Simulation summary

compound	symmetry	theory	formation energy from the elements [eV/atom]
ScTa<sub>5</sub>	P-62m	r²SCAN	0.30
Co<sub>2</sub>SnGe<sub>2</sub>	P-3m1	PET-OMat-S (machine-learned potential)	-0.05